Relaxed structures from a DFT study of Zr on Al's site near the interface of amorphous ZrO2 on amorphous Al2O3

They can include metastable forms and reference structures, such as a clean host or a free molecule. Learned potentials proposed many of the starting structures, and made any amorphous part.

A periodic cell (Al51O158Zr41, net moment 1 μB), relaxed in HSE06:
250
Lattice="11 0 0 0 11 0 0 0 23.5601" pbc="T T T"
O 6.622 2.624 0.001
O 0.712 4.512 0.2
Zr 0.006 6.548 0.223
Al 3.27 7.143 0.182
Zr 4.658 2.165 0.433
Zr 1.137 9.462 0.409
O 2.34 0.122 0.632
O 9.631 3.15 0.595
O 3.7 5.413 0.639
Zr 8.224 1.79 0.866
O 8.898 10.936 1.036
O 10.11 8.29 1.077
Zr 8.102 9.079 1.058
Zr 4.525 9.945 1.152
O 1.695 7.57 1.324
O 7.368 5.282 1.451
O 4.42 7.743 1.489
O 0.881 1.942 1.683
O 6.395 9.929 1.793
O 4.351 0.985 1.987
O 5.007 3.596 1.99
Zr 5.257 5.649 1.988
O 10.19 5.83 2.094
Zr 0.068 3.812 2.194
O 0.726 9.863 2.388
O 7.11 1.615 2.608
Zr 2.095 0.574 2.779
O 3.302 9.806 2.786
O 1.648 4.352 3.139
Zr 10.553 8.199 3.09
O 8.489 9.001 3.115
Zr 8.324 5.394 3.254
O 6.638 6.685 3.399
Zr 2.933 7.897 3.358
O 9.523 3.657 3.542
O 3.892 6.119 3.455
Zr 5.264 2.22 3.57
Zr 7.261 10.811 3.725
O 1.129 7.223 3.977
O 3.311 1.539 4.121
O 7.01 3.963 4.136
O 9.094 0.784 4.153
O 9.347 6.955 4.353
O 0.991 0.735 4.479
O 5.932 9.403 4.494
O 4.503 3.809 4.7
Zr 2.787 4.842 4.691
Zr 8.403 2.55 4.943
Zr 7.427 7.911 4.876
O 10.758 9.016 5.02
O 6.57 1.43 5.192
O 3.392 8.271 5.306
Zr 10.364 10.91 5.495
O 8.302 9.823 5.582
O 1.821 3.336 5.689
O 7.495 6.017 5.75
Zr 2.363 1.365 5.971
Zr 5.916 4.669 5.959
Zr 10.958 7.141 5.986
O 1.638 5.885 6.102
Zr 4.77 9.403 6.214
O 4.174 0.381 6.308
O 10.011 1.973 6.267
O 10.231 5.205 6.295
O 4.176 5.782 6.457
O 7.737 3.515 6.634
O 6.528 8.315 6.701
O 1.309 10.862 6.782
O 4.893 3.223 7.185
Zr 0.745 4.134 7.222
O 1.111 8.073 7.401
Zr 5.756 1.403 7.467
Zr 8.511 5.301 7.504
O 9.909 10.467 7.53
Zr 2.906 6.893 7.57
O 9.373 7.348 7.62
Zr 7.812 9.723 7.561
O 7.773 0.826 7.716
O 1.545 2.318 7.933
O 6.452 5.265 7.971
O 3.775 8.706 8.011
O 5.822 10.346 7.953
Zr 9.559 1.628 8.243
O 10.022 3.754 8.404
Zr 0.724 9.862 8.412
O 1.58 5.481 8.506
O 4.004 1.012 8.914
Zr 5.091 4.25 8.986
O 6.168 2.445 9.216
O 4.083 6.08 9.429
O 10.968 0.706 9.498
O 8.617 5.609 9.529
O 8.398 9.302 9.469
Zr 4.304 10.053 9.56
O 3.212 3.647 9.743
Zr 2.25 1.787 9.763
O 2.181 10.419 9.787
Zr 9.473 7.463 9.866
O 0.074 8.71 10.013
O 8.957 2.211 10.09
O 5.761 8.527 10.187
O 2.288 7.405 10.372
Zr 2.154 5.349 10.455
O 0.817 3.773 10.629
Zr 9.604 4.093 10.585
O 5.803 10.974 10.72
O 5.578 4.089 11.027
Zr 5.571 1.926 11.065
O 10.635 6.096 11.071
Zr 4.45 7.294 11.088
Zr 7.292 9.637 11.141
Zr 10.169 0.874 11.427
O 3.666 1.641 11.444
O 8.438 7.844 11.526
Zr 1.54 8.973 11.544
O 3.658 9.147 11.473
O 1.254 1.478 11.708
O 8.207 0.379 11.874
O 8.231 4.506 12.101
O 10.142 2.756 12.222
Al 6.512 4.871 12.23
O 3.26 5.911 12.236
O 6.153 6.606 12.199
Al 0.839 3.208 12.341
O 10.906 10.118 12.269
Al 10.775 6.303 12.84
Al 2.685 1.267 12.882
O 6.438 2.156 12.874
O 1.126 7.48 13.027
Al 7.586 7.362 13.071
O 7.079 9.123 13.114
O 0.633 4.793 13.214
O 2.069 10.51 13.316
Al 8.091 1.404 13.436
O 2.149 2.903 13.535
O 9.111 6.345 13.654
O 4.174 0.725 13.827
O 9.783 0.777 13.807
Al 2.72 6.616 13.816
O 6.605 4.696 13.996
Al 0.263 10.688 14.027
Al 8.393 4.599 14.078
O 3.516 8.214 14.15
Al 5.599 1.579 14.347
Al 3.537 10.049 14.29
O 8.615 2.868 14.405
O 7.025 0.53 14.637
Al 6.936 9.767 14.734
Al 1.463 4.047 14.828
O 4.368 5.976 14.79
O 6.814 7.361 14.876
O 0.773 1.189 15.08
Al 10.149 2.119 15.075
Al 4.977 7.635 15.123
O 1.903 5.789 15.239
O 5.223 9.584 15.161
Al 5.428 4.7 15.285
O 10.793 9.645 15.381
O 5.214 2.906 15.468
O 10.78 3.815 15.488
O 8.202 9.226 15.839
O 2.899 10.702 15.847
O 8.399 5.241 15.937
Al 8.213 7.334 16.077
Al 2.108 1.286 16.21
O 2.31 3.129 16.171
O 9.987 7.096 16.355
O 9.517 1.198 16.464
Al 10.165 5.156 16.595
Al 9.322 10.407 16.584
Al 0.07 8.466 16.66
O 4.612 7.855 16.862
O 5.872 4.959 17.027
Al 2.063 6.138 16.982
O 5.314 0.744 17.139
Zr 4.38 10.074 17.145
Al 5.486 2.446 17.197
O 1.629 7.858 17.343
O 7.207 2.82 17.478
Al 7.636 4.618 17.475
O 0.588 5.469 17.577
O 7.481 7.217 17.732
Al 8.442 1.611 17.766
O 10.407 9.708 17.82
O 2.492 1.436 17.919
Al 2.554 3.306 17.95
O 9.486 4.301 18.049
O 3.168 5.207 17.965
O 8.077 10.902 17.962
Al 5.805 7.683 18.12
O 4.381 3.153 18.387
O 2.835 9.985 18.486
Al 4.854 4.96 18.573
O 5.764 9.383 18.552
Al 2.025 8.535 18.961
O 1.175 3.538 19.121
O 7.566 5.079 19.207
O 9.097 2.06 19.3
Al 0.107 5.041 19.273
O 5.289 6.566 19.327
Al 7.214 10.087 19.251
Al 2.631 0.471 19.511
Al 8.078 6.848 19.522
Al 10.661 10.368 19.476
Al 8.768 3.817 19.737
O 9.806 6.609 19.692
O 0.829 0.63 19.793
O 0.57 8.911 19.876
O 7.885 8.652 19.983
O 1.156 6.208 20.196
O 3.005 7.903 20.24
O 5.179 4.403 20.348
O 6.75 0.408 20.396
Al 0.95 2.336 20.413
O 2.728 2.006 20.45
O 9.429 10.834 20.608
Al 8.286 1.327 20.732
O 10.243 4.117 20.727
Al 10.976 7.466 20.669
Al 3.899 3.221 20.752
O 3.764 10.605 20.773
O 7.726 3.065 20.968
Al 5.641 5.983 21.118
Al 2.68 6.3 21.106
O 7.275 6.71 21.189
Al 3.981 8.823 21.428
Al 5.314 0.149 21.484
O 2.91 4.511 21.459
O 5.018 2.234 21.707
O 5.698 9.261 21.666
Al 7.279 8.417 21.753
Al 6.386 3.376 21.948
O 4.31 6.897 21.946
O 0.484 2.44 22.147
O 0.029 7.995 22.345
Al 9.529 10.77 22.44
O 8.633 1.267 22.456
Al 10.328 3.837 22.593
O 6.252 5 22.586
O 8.432 9.439 22.59
O 1.935 6.356 22.743
O 9.403 5.495 22.906
O 0.188 10.954 22.989
O 3.141 8.905 23.093
O 5.097 0.255 23.243
Al 2.464 4.534 23.213
Al 7.668 5.847 23.293
Al 1.293 1.51 23.513
O 2.786 2.757 23.494
O 7.234 7.548 23.547

A periodic cell (Al103O316Zr81, charge +1), relaxed in HSE06:
500
Lattice="11 11 0 -11 11 0 0 0 23.5601" pbc="T T T"
Al 3.273 7.123 0.112
Al 3.273 18.125 0.119
O 0.708 4.501 0.178
Zr 0.014 6.542 0.207
O 0.697 15.496 0.169
Zr 0.012 17.541 0.176
Zr 1.118 9.455 0.413
Zr -6.368 13.199 0.428
Zr 4.626 13.191 0.429
Zr 1.129 20.455 0.417
O -3.885 7.249 0.492
O -1.407 14.076 0.548
O -1.379 3.112 0.573
O 3.693 5.393 0.591
O -8.675 11.136 0.618
O 2.295 11.14 0.594
O 3.726 16.404 0.585
Zr -2.861 12.746 0.827
Zr 8.14 12.82 0.851
O -0.903 8.273 1.085
Zr -2.961 8.898 1.07
Zr 8.119 9.023 1.074
Zr 4.52 9.936 1.081
Zr -6.515 9.96 1.082
O -0.878 19.283 1.073
O 1.675 7.547 1.282
O 1.668 18.55 1.283
O 4.404 7.717 1.441
O -2.4 10.91 1.426
O 8.625 10.972 1.422
O -6.623 7.751 1.454
O -3.628 16.284 1.487
O -3.589 4.978 1.602
O 0.878 1.946 1.685
O 0.859 12.937 1.697
O -4.68 9.802 1.765
O 6.346 9.802 1.789
Zr -5.672 5.746 1.91
Zr 5.253 5.694 1.95
O -6.641 12.038 2.01
O 4.351 12.023 2.002
O -6.007 14.627 2.006
O 4.99 14.623 2
O -0.786 5.843 2.13
O -0.796 16.847 2.098
Zr 0.017 3.806 2.194
Zr 0.012 14.804 2.172
O 0.761 9.805 2.404
O 0.754 20.82 2.397
O -4.032 12.595 2.591
O 6.958 12.594 2.597
O -7.682 9.838 2.728
O 3.32 9.826 2.699
Zr -8.911 11.582 2.778
Zr 2.09 11.572 2.772
O 1.604 4.327 3.139
Zr -0.379 8.074 3.091
O -2.509 8.93 3.125
O 8.518 8.959 3.129
O 1.589 15.33 3.126
Zr -0.357 19.072 3.081
Zr 2.957 7.91 3.283
Zr -2.713 16.389 3.313
Zr 2.984 18.903 3.277
Zr -2.715 5.342 3.397
O 3.903 6.12 3.427
O -4.347 6.694 3.38
O 6.631 6.728 3.392
O 3.93 17.108 3.393
Zr -3.561 10.766 3.464
Zr 7.422 10.781 3.516
O -1.537 14.63 3.529
O -1.512 3.607 3.58
Zr -5.81 13.343 3.607
Zr 5.191 13.353 3.588
O 1.224 7.107 3.941
O 1.239 18.107 3.931
O -7.696 12.575 4.128
O 3.305 12.563 4.12
O -1.923 11.752 4.173
O 9.09 11.752 4.178
O 6.952 14.921 4.212
O -4.046 14.967 4.153
O -1.617 6.954 4.401
O -1.624 17.942 4.367
O -4.943 9.571 4.463
O 6.043 9.567 4.473
O -10.008 11.733 4.476
O 0.991 11.726 4.471
Zr 2.695 15.947 4.64
Zr 2.684 4.947 4.667
O -6.565 14.887 4.703
O 4.432 14.878 4.703
Zr -3.539 7.947 4.872
Zr 7.455 7.944 4.866
O -0.135 8.973 4.989
Zr -2.65 13.528 4.971
Zr 8.359 13.504 5.011
O -0.139 19.962 4.984
O 6.511 12.417 5.123
O -4.508 12.467 5.125
O -7.525 8.362 5.166
O 3.454 8.384 5.165
Zr 10.398 10.849 5.518
Zr -0.61 10.856 5.519
O -2.558 9.717 5.625
O 8.431 9.734 5.613
O 1.828 3.381 5.694
O -3.478 5.986 5.704
O 1.833 14.38 5.678
O -3.488 17.008 5.721
Zr -8.661 12.392 5.981
Zr 2.337 12.39 5.97
Zr -5.137 15.742 5.981
Zr 5.856 15.734 5.985
Zr -0.077 7.156 6.074
Zr -0.069 18.146 6.06
O 1.622 5.92 6.177
Zr 4.785 9.448 6.164
Zr -6.207 9.452 6.155
O 1.627 16.916 6.154
O -0.984 1.936 6.274
O -0.766 5.185 6.311
O -6.848 11.416 6.31
O 4.149 11.413 6.315
O -1.003 12.944 6.262
O -0.767 16.179 6.293
O 4.17 5.875 6.476
O 4.172 16.869 6.462
O -3.271 14.506 6.642
O -3.254 3.489 6.683
O -4.477 8.332 6.654
O 6.522 8.338 6.655
O -9.714 10.868 6.777
O 1.278 10.873 6.781
O -6.097 14.261 7.196
O 4.901 14.253 7.189
Zr 0.759 15.135 7.23
Zr 0.761 4.139 7.253
O 1.128 8.096 7.449
O 1.125 19.092 7.436
Zr -2.482 5.265 7.517
Zr -5.253 12.421 7.474
Zr 5.744 12.413 7.469
Zr -2.481 16.267 7.504
O -1.593 7.323 7.635
Zr -3.182 9.729 7.568
Zr 7.816 9.734 7.554
O -1.085 10.468 7.569
O 9.919 10.46 7.563
O -1.584 18.311 7.621
Zr 2.899 6.901 7.674
O -3.224 11.832 7.673
O 7.776 11.829 7.664
Zr 2.901 17.905 7.655
O 1.579 2.319 7.935
O -5.171 10.36 7.926
O 5.826 10.359 7.938
O 1.568 13.316 7.922
O -4.551 5.29 7.964
O -7.212 8.734 7.964
O 3.788 8.729 7.978
O -4.545 16.286 7.97
Zr -1.434 12.622 8.246
Zr -1.438 1.619 8.251
O -0.966 3.738 8.419
Zr 0.736 9.879 8.448
O -0.975 14.734 8.408
Zr 0.744 20.876 8.445
O 1.566 16.471 8.534
O 1.58 5.467 8.562
O -6.979 12.018 8.91
O 4.016 12.012 8.919
Zr -5.875 15.243 9.023
Zr 5.113 15.245 9.014
O -4.819 13.44 9.232
O 6.177 13.436 9.219
O 4.104 17.073 9.431
O -0.007 0.719 9.51
O -2.375 5.598 9.54
O 4.111 6.069 9.461
O -2.626 9.273 9.476
O 8.386 9.263 9.452
Zr -6.677 10.048 9.54
O -0.01 11.726 9.518
O -2.37 16.592 9.532
Zr 4.32 10.048 9.551
O 3.228 14.65 9.746
O 3.242 3.645 9.77
O -8.794 10.436 9.786
O 2.199 10.423 9.8
Zr -8.72 12.784 9.783
Zr 2.259 12.793 9.778
Zr -1.532 7.456 9.911
Zr -1.509 18.446 9.881
O 0.072 8.707 10.031
O 0.075 19.718 10.033
O -2.041 2.196 10.102
O -2.037 13.196 10.111
O -5.228 8.525 10.177
O 5.771 8.519 10.188
O 2.313 7.399 10.348
O 2.301 18.41 10.309
Zr 2.181 5.332 10.499
Zr 2.157 16.343 10.473
O 0.845 3.756 10.65
Zr -1.381 4.074 10.606
O 0.835 14.752 10.636
Zr -1.39 15.079 10.607
O -5.169 10.973 10.689
O 5.833 10.964 10.707
O 5.601 15.069 11.044
O -0.373 6.089 11.1
Zr -6.527 7.293 11.088
Zr 4.474 7.297 11.113
Zr 7.31 9.623 11.148
Zr -5.388 12.909 11.108
Zr 5.592 12.909 11.081
O -5.396 15.067 11.064
O -0.352 17.079 11.082
Zr -3.714 9.631 11.182
Zr -0.796 0.856 11.444
O -7.335 9.137 11.448
O 3.684 12.636 11.447
O 3.669 9.141 11.477
Zr -0.822 11.882 11.455
O -7.293 12.62 11.47
O -2.537 18.836 11.54
O -2.548 7.871 11.588
Zr 1.552 8.965 11.561
Zr 1.564 19.954 11.565
O 1.296 1.453 11.729
O 1.274 12.472 11.729
O 8.246 11.345 11.891
O -2.788 11.362 11.912
O -2.745 4.484 12.113
O -2.757 15.489 12.127
O -0.828 2.735 12.229
Al -4.464 4.854 12.247
O -4.825 6.585 12.187
O 6.175 6.593 12.221
O -0.829 13.762 12.249
O 3.261 16.921 12.198
O 3.279 5.918 12.257
O -0.069 10.123 12.275
Al -4.474 15.857 12.272
O -0.041 21.117 12.287
Al 0.871 3.182 12.36
Al 0.872 14.206 12.359
Al -0.222 6.29 12.867
Al -8.271 12.229 12.917
Al 2.71 12.26 12.895
O -4.551 13.125 12.934
O 6.469 13.122 12.885
Al -0.208 17.292 12.852
O 1.139 7.47 13.028
O 1.147 18.471 13.012
Al -3.445 7.365 13.111
O 7.084 9.106 13.121
Al -3.392 18.35 13.089
O 0.655 4.779 13.222
O -4.028 9.118 13.156
O 0.689 15.803 13.214
O 2.094 10.493 13.329
O -8.896 10.493 13.407
Al -2.911 12.353 13.5
Al 8.126 12.379 13.456
O 2.19 13.905 13.546
O 2.179 2.885 13.555
O -1.892 6.33 13.683
O -1.872 17.327 13.669
Al 2.74 6.617 13.837
O 4.209 11.703 13.818
O -1.2 11.765 13.828
O 9.823 11.766 13.83
Al 2.759 17.588 13.806
O -6.777 11.671 13.858
O -4.37 4.655 14.009
Al 0.292 10.684 14.036
O -4.387 15.671 14.038
Al -2.589 4.576 14.102
O -7.454 8.2 14.144
Al -2.593 15.579 14.12
Al 0.308 21.684 14.059
O 3.548 8.206 14.165
Al 3.564 10.042 14.308
O -2.354 2.846 14.418
Al -7.436 10.026 14.438
Al -5.391 12.559 14.413
Al 5.629 12.551 14.364
O -2.373 13.843 14.436
Al 6.954 9.74 14.749
O -3.988 11.479 14.705
O 7.056 11.505 14.657
O 4.394 16.893 14.654
Al 1.479 4.052 14.838
O 4.383 5.96 14.828
Al -4.154 9.704 14.828
Al 1.513 15.067 14.848
O -4.226 7.338 14.898
O 6.832 7.356 14.899
O 0.811 1.185 15.122
Al -0.819 2.108 15.103
O 0.813 12.19 15.07
Al -0.81 13.126 15.076
O 1.905 5.805 15.243
Al -6.093 7.558 15.186
Al 4.994 7.621 15.158
O 5.244 9.582 15.197
Al 5.421 15.648 15.272
Al -5.567 15.673 15.333
O 1.967 16.801 15.252
O -5.824 9.503 15.433
O -0.202 9.637 15.375
O -0.192 20.636 15.393
O -0.207 3.817 15.505
O 5.225 13.858 15.496
O -0.185 14.826 15.476
O -5.782 13.876 15.553
O -2.787 9.183 15.826
O 8.219 9.211 15.858
O 2.937 10.72 15.857
O -2.606 5.208 15.961
O -7.976 10.762 15.967
O -2.574 16.229 15.967
Al -2.818 7.315 16.085
Al -2.77 18.324 16.105
O 2.346 3.173 16.179
Al -8.841 12.309 16.24
Al 2.139 12.298 16.216
O 2.355 14.134 16.182
O -1.041 7.079 16.387
O -0.998 18.085 16.369
Al -1.695 10.418 16.536
O -1.417 12.216 16.478
O 9.546 12.199 16.496
Al -0.835 5.159 16.609
Al 9.338 10.403 16.585
Al -0.766 16.171 16.605
Al 0.038 8.459 16.664
Al 0.089 19.449 16.669
O -6.663 7.361 16.852
O 4.619 7.849 16.893
Al 2.071 6.157 16.984
Al 2.244 17.21 16.997
O 5.833 15.824 17.056
O -5.117 15.965 17.073
Zr 4.406 10.1 17.174
Al -6.665 10.291 17.17
O 5.312 11.779 17.231
O 1.608 7.868 17.34
Al -5.537 13.415 17.305
Al 5.502 13.491 17.262
O 1.642 18.892 17.346
O -5.757 11.751 17.386
Al -3.372 4.624 17.504
O -3.796 13.839 17.514
O 7.24 13.817 17.529
Al -3.336 15.625 17.506
O 0.695 16.488 17.542
O 0.608 5.456 17.572
O -3.661 7.151 17.674
Al -2.541 12.639 17.736
O -0.64 9.709 17.8
O -2.993 10.952 17.819
Al 8.471 12.608 17.804
O -3.508 18.205 17.765
O -0.595 20.687 17.818
O -8.558 12.523 17.946
O 2.5 12.453 17.931
Al 2.512 3.36 17.964
O 3.178 5.235 17.987
Al -5.396 7.625 18.012
O 8.094 10.903 17.971
Al 2.534 14.326 17.97
O 3.185 16.13 18.05
O -1.497 4.354 18.108
Al 5.816 7.683 18.147
O -1.441 15.304 18.073
O -5.455 9.354 18.203
O -8.024 10.049 18.407
O 2.833 9.996 18.482
O -6.647 14.193 18.527
Al 4.872 4.994 18.599
O 5.784 9.38 18.577
O 4.394 14.117 18.574
Al 4.882 15.952 18.641
Al 2.02 8.547 18.95
Al -4.092 10.195 18.925
Al 2.139 19.628 18.889
O 1.153 14.518 19.117
O 1.156 3.554 19.161
O -3.456 5.097 19.242
Al 0.137 16.049 19.227
O -3.371 16.065 19.244
O -1.901 2.091 19.345
Al 0.085 5.034 19.263
Al 7.235 10.095 19.262
O -1.935 13.018 19.315
O -5.715 6.564 19.36
O 5.292 6.572 19.365
Al -0.351 10.37 19.427
Al -0.292 21.36 19.434
Al -3.026 6.916 19.455
Al -8.326 11.485 19.455
Al 2.612 11.478 19.513
Al -2.885 17.854 19.549
O -1.294 6.756 19.68
O -3.334 8.8 19.717
O -1.155 17.647 19.675
Al -2.24 3.852 19.786
O -10.14 11.616 19.777
O 0.799 11.634 19.775
Al -2.191 14.784 19.77
O 0.665 19.942 19.846
O 0.573 8.938 19.868
O 7.909 8.671 20.019
O 1.109 6.24 20.163
O 3.011 7.905 20.218
O 1.182 17.191 20.177
O 3.038 18.911 20.198
O -4.333 11.399 20.282
Al 0.995 2.301 20.407
O 6.772 11.413 20.407
Al 0.927 13.334 20.417
O -5.689 15.397 20.404
O 9.453 10.837 20.549
O -8.252 12.992 20.46
O 2.691 12.986 20.49
O 5.288 15.41 20.456
Al -0.062 7.498 20.647
O -1.594 10.767 20.58
Al -7.045 14.211 20.608
Al 3.932 14.184 20.622
Al 0.052 18.489 20.617
Al -2.775 12.253 20.728
O -0.722 15.115 20.734
O -0.784 4.221 20.757
O -7.278 10.618 20.778
O 3.775 10.605 20.761
Al 8.28 12.348 20.771
Al 2.66 6.301 21.047
O -3.18 14.025 21.077
O 7.784 14.076 21.068
Al 2.712 17.288 21.05
Al 5.656 6.009 21.161
Al -5.312 6.053 21.183
O -3.76 6.918 21.179
O -3.712 17.727 21.2
O 2.961 4.519 21.369
Al -3.772 8.652 21.426
Al 3.989 8.839 21.41
Al -7.058 8.865 21.41
O 2.962 15.498 21.396
Al -5.749 11.249 21.456
Al 5.307 11.207 21.476
O -5.958 13.212 21.625
O 5.024 13.198 21.633
O -5.354 9.339 21.691
O 5.705 9.28 21.707
Al 7.289 8.434 21.773
O 4.301 6.917 21.948
Al -4.632 14.422 21.887
Al 6.328 14.443 21.872
O -6.694 6.929 21.959
O 0.45 2.422 22.117
O 0.428 13.383 22.149
O 0.014 8.009 22.335
Al -1.5 10.602 22.331
Al 9.584 10.713 22.301
O 0.038 19.008 22.31
O -2.562 11.987 22.5
O 8.596 12.137 22.517
Al -0.677 3.842 22.584
O -4.66 5.05 22.611
O -2.625 9.272 22.607
O 8.469 9.446 22.646
Al -0.69 14.823 22.581
O -4.745 16.023 22.627
O 1.923 6.335 22.687
O 1.936 17.332 22.693
O -1.607 16.48 22.919
O -1.606 5.483 22.968
Al 2.462 4.528 23.139
O -7.891 8.914 23.076
O 3.126 8.909 23.073
O 0.036 10.904 23.086
O -10.874 10.956 23.055
O -5.931 11.313 23.235
O 5.095 11.293 23.244
Al 2.472 15.531 23.155
Al -3.323 16.831 23.329
Al 1.272 1.523 23.512
Al -3.283 5.69 23.525
Al 1.259 12.528 23.526
O -4.428 13.66 23.539
O 6.566 13.659 23.516
O -8.236 13.759 23.45
O 2.755 13.761 23.481
O 7.227 7.535 23.557
